First-principles data

Formula	Space group	System	Functional	Remark	Result
Si(100)-(2×1) with two H atoms per dimer, one at each end	-	C atom (in C2HF3O2; bonded to 2 O and C, and to Si of the surface) of reacted CF3COOH (inserted into a surface Si-Si bond), areal coverage of 0.85 per square nanometer	PBEsol ΔSCF on r2SCAN+rVV10 geometries	other products may be lower	BE(C 1s) relative to E_vac of the surface prior to adsorption (single-line experimental calibration) 292.48 eV
the gas-phase dissociation AlFCl2 → AlCl2 + F	-	-	B2GP-PLYP-D3(BJ)//ωB97X-D3(BJ)	not checked against measurements	bond strength (BDE, 0 K) 6.55 eV
Al vacancy on Al-terminated fluorite AuAl2(111)	-	bulk-truncated surface, most stable termination	RPBE	not checked against measurements; this ideal face wouldn't be stable in equilibrium	effective formation energy (stoichiometric bulk reference, 300 °C) 0.14 eV
O-site N dopant in amorphous InGaZnO (In/Ga/Zn = 1/3/2)	-	mean value over the sites	HSE06 (relaxed in HSE06)	a learned potential made the glass; not checked against measurements, and a related check on crystals missed; the RPA puts such levels lower in energy	(+1/−1) charge transition level below the CBM 1.23 eV
surface obtained by adsorbing 7.5 HCl per nm² on bare a-HfO2	-	removal of one surface atom as HfCl4(g), 1.20 nm² supercell	RPBE//r2SCAN+rVV10	not checked against measurements; a rebuilt layer, which a real surface needn't reach; an upper bound; one patch of a glass that a learned potential made	ΔE_removal at the most favorable site found, with any ligands drawn from the surface -1.02 eV
4H-SiC	-	molybdenum substitutional on silicon (Mo_Si), lattice site of multiplicity 2 and Wyckoff letter a, bonded to 4 C, bond lengths averaging 1.88 Å	r2SCAN with HSE06 band edges	less sure for a partly filled d or f shell; the host's gap may be too narrow	(+2/+1) charge transition level above the VBM 0.80 eV; (+2/+1) charge transition level below the CBM 2.33 eV; (+1/0) charge transition level above the VBM 1.36 eV; (+1/0) charge transition level below the CBM 1.77 eV
amorphous Al2O3 with 7.2 OH groups/nm²	-	surface Al atom (bonded to 5 O, and to O of the adsorbate; 1.9 Å below the adsorbate-free surface's top heavy atom) beside intact adsorbed acetone, areal coverage of 0.90 per square nanometer	PBEsol ΔSCF on r2SCAN+rVV10 geometries	one small patch, and a learned potential made the glass; the surface is metastable, as it has a lower form	Al 2p3/2 relative binding energy (substrate line set to zero) 0.65 eV
the gas-phase reaction Ru(dmpd)2 → Ru(dmpd) + dmpd	-	dmpd: 2,4-dimethylpentadienyl	r2SCAN-D4//PBE0-D3(BJ)	not checked against measurements	reaction enthalpy at 298 K 431.4 kJ/mol
InGaZnO4	P2/m	P on O's site, with its cations ordered, on the O site with 3 In + 1 Zn neighbours at a mean 2.12 Å, net spin 1 μB at charge +6 and 0 μB at charge +5	r2SCAN	it has rearranged away from the named sites; one charge is never the lowest (negative U); an unsure charge correction; one charge would lose its carrier to a band; such energies were too low in their lab check	vertical photoluminescence energy for electron capture at charge +6 1.47 eV; Franck-Condon photoionization energy for hole release from charge +6 0.33 eV
H-terminated Si(001)-(2×1)	-	reaction SiCl2(g) + H* → SiHCl2* (insertion in a surface bond) at a surface Ge atom next to Si, 2.36 nm² supercell	transition-state theory on ωB97M-V//r2SCAN+rVV10	not checked against measurements	log10 k (s⁻¹) for barrier crossing from the adsorbed state, 800 °C 9.0; log10 k (s⁻¹) for barrier crossing from the adsorbed state, 1000 °C 9.6
bare Cu(111)	-	one impact of a neutral 25 eV Ar atom, incident along the normal, aimed at a point 0.1 Å from the middle of the widest gap between the top atoms, on a line that passes 1.36 Å from Cu at the top and 1.47 Å from Cu at the top, slab at 0 K, depths below the host's highest atom, negative above it	r2SCAN molecular dynamics	one trajectory, not a mean	instantaneous slab kinetic energy (t = 36.6 fs) 8.55 eV; instantaneous slab kinetic energy (t = 78.4 fs) 13.10 eV; instantaneous slab kinetic energy (t = 106.8 fs) 8.65 eV; instantaneous slab kinetic energy (t = 129.2 fs) 5.52 eV; instantaneous slab kinetic energy (t = 149.5 fs) 6.08 eV; instantaneous slab kinetic energy (t = 169.3 fs) 6.59 eV
CH3CH(CH3)O adlayer on the Si-terminated TiSi(210) surface (b < c < a)	-	supercell area of 0.97 nm²	rev-vdW-DF2	not checked against measurements; the surface itself rearranges	integral formation energy per adsorbate at 6.2 nm⁻² coverage, vs. CH4(g), H2O(g) and H2(g) 1.44 eV
hydrogenated amorphous carbon (a-C:H) with 36% H (modelled as C96H54)	-	one Cl2 molecule, at one cell's lowest site, centred 1.14 Å from the nearest atom of the undisturbed glass, closest contact Cl to H 2.44 Å	rev-vdW-DF2 on r2SCAN+rVV10 geometries	not checked against measurements; the glass is a bond-switching model; for the intact gas, which may also react with the glass	E_sol (vs. free gas, < 0 if bound) 1.62 eV
amorphous Ta2O5 with 4.7 OH/nm²	-	reaction O-[C5H13O2Si]* + Hf(NMe2)4 → O-Hf(NMe2)3* + [C5H13O2Si]NMe2 (Hf(NMe2)4 = tetrakis(dimethylamido)hafnium) at a full inhibitor layer of trimethoxy(propyl)silane (bound by Si(nPr)(OMe)3 + H* → SiC5H13O2* + CH4O; 1.6 per nm²), 1.27 nm² supercell, gas pressure 10 Pa	transition-state theory on ωB97M-V//r2SCAN+rVV10	not checked against measurements; an unconfirmed saddle; one patch of a glass that a learned potential made; the slab has a lower form; with estimated vibrations	log10 of the first-order rate constant for reaction of the adsorbed species, in s⁻¹, at 250 °C -7.9
Be-doped rock-salt MgO (1 Be replacing Mg in 16 formula units)	-	single-domain (111) film, 0% epitaxial strain, R3m phase, pseudocubic setting a ≤ b ≤ c, T = 0 K, fixed strain	r2SCAN+rVV10 with PBEsol's Born charges and ε∞	not checked against measurements; r2SCAN+rVV10 misses the rise in permittivity seen in real (Be,Mg)O films	cross-plane relative permittivity εr from the D–E chord between ±1 MV/cm 9.67; P_ind normal to the film (E = 1 MV/cm, stiffer sense) 0.77 μC/cm²; energy stored per unit volume at a through-thickness field of 1 MV/cm of the stiffer polarity 0.38 J/cm³
CH3C adsorbed on Si-terminated tetragonal MoSi2(112)	-	supercell area of 1.24 nm²	r2SCAN+rVV10//rev-vdW-DF2	not checked against measurements	adsorbate formation energy averaged over the layer, 0.8 nm⁻², with chemical potentials set by CH4(g) and H2(g) 1.54 eV; adsorbate formation energy averaged over the layer, 2.4 nm⁻², with chemical potentials set by CH4(g) and H2(g) 1.50 eV; adsorbate formation energy averaged over the layer, 9.7 nm⁻², with chemical potentials set by CH4(g) and H2(g) 2.43 eV
RuCl2(CO)2(ads) on I-precovered Ru(0001) with an I areal density of 4.9 × 10^14 cm⁻²	-	supercell area of 1.02 nm²	RPBE//rev-vdW-DF2	the same calculation in rev-vdW-DF2 missed its lab check on clean surfaces; it binds differently on the clean surface	ΔΔE_ads vs. clean surface (positive = weaker binding) 2.36 eV
bare W(110)	-	reaction [C2H3O2]* + Hf(OiPr)4 → OiPr* + [C2H3O2]Hf(OiPr)3* (Hf(OiPr)4 = tetraisopropoxohafnium) at a full inhibitor layer of acetic acid (bound by AcOH → C2H3O2* + ½ H2; 7.4 per nm²), less one molecule per cell,, 1.48 nm² cell	optB88-vdW//r2SCAN+rVV10	not checked against measurements; from a constrained structure, not a true saddle	ETS − E(separated reactants) 3.64 eV; activation barrier relative to the adsorbed state 4.66 eV
gaseous W(iPr)F5	-	name: pentafluoro(isopropyl)tungsten	ωB97X-D3(BJ)	-	zero-point energy 2.899 eV
amorphous oxide with a metal composition of In:Ga:Zn = 1:1:2	-	O atom (bonded to 1 In, 1 Ga and 1 Zn; to 1 In, 1 Ga and 2 Zn without the defect; 3.25 Å from the defect) at interstitial H (charge -1; as a hydroxyl; nearest metals Ga at 2.4 Å, In at 2.6 Å, Zn at 2.9 Å, Ga at 3.1 Å and Ga at 3.3 Å)	LAK on r2SCAN geometries	such values missed their lab check; a learned potential made the glass; metals trap two of the electrons, and in HSE06 such forms are almost never as stable as charge +1; includes a lasting rearrangement of the glass; the sign means little, as η is near 1	nuclear quadrupole coupling constant C_Q of ¹⁷O 4.05 MHz
single W atom adsorbed on a free-standing 2H-WSe2 monolayer at +2% biaxial strain	-	-	rev-vdW-DF2	the same atoms are lower as another defect; such values missed their lab check	(−1/−2) charge transition level above the VBM 1.87 eV; (−1/−2) charge transition level below the CBM -0.51 eV; ε(-1/-2) − E_vac -3.53 eV
the reaction Rh(C2H4)2(acac)(g) + 23/2 O3(g) → Rh(s) + 2 C2H4(g) + 5 CO2(g) + 23/2 O2(g) + 7/2 H2O(g)	-	acac: acetylacetonate	CCSD(T) with measured sublimation enthalpies	-	heat of reaction at 298 K (ΔH) -42.69 eV
magnesium–niobium neutral-atom pair in isolation	-	head-on impact, CM-frame energies, lowest electronic state obtained	scalar-relativistic PBE0	not checked against measurements	minimum interatomic separation R_min in a collision at 1000 eV 0.4994 Å; minimum interatomic separation R_min in a collision at 3000 eV 0.3274 Å
CH3O/ZrSi2(021) adlayer (Si-terminated substrate, axes c < a < b)	-	supercell area of 0.92 nm²	optB88-vdW//rev-vdW-DF2	not checked against measurements; the surface itself rearranges; at best metastable in rev-vdW-DF2; may be far too high, as forms that rebuild the surface were set aside	integral formation energy per adsorbate at 12.0 nm⁻² coverage, vs. CH4(g), H2O(g) and H2(g) 0.34 eV; integral formation energy per adsorbate at 13.1 nm⁻² coverage, vs. CH4(g), H2O(g) and H2(g) 0.53 eV